a-Al2O3 on monolayer MoS2, O dangling bond (backed by one Al) (charge +1; 0.2 Å into the amorphous Al2O3 from the interface; nearest its centre are O at 0.0 Å, S at 1.5 Å and Al at 1.9 Å) in a stack by PBEsol on HSE06+D3(BJ) geometries (remark: atoms' shifts narrowly missed their lab check; one small model of the interface; atoms move off their sites) => defect-induced S 2p BE shift in the initial-state approximation (one atom, 3.3 Å from the defect center) 0.30 eV, defect-induced S 2p BE shift in the initial-state approximation (one atom, 3.4 Å from the defect center) 0.44 eV, defect-induced O 1s BE shift in the initial-state approximation (one atom, 3.4 Å from the defect center) 0.21 eV, defect-induced Mo 3d BE shift in the initial-state approximation (one atom, 3.4 Å from the defect center) 0.31 eV, defect-induced S 2p BE shift in the initial-state approximation (one atom, 3.5 Å from the defect center) 0.23 eV, defect-induced Al 2p BE shift in the initial-state approximation (one atom, 3.5 Å from the defect center) 0.22 eV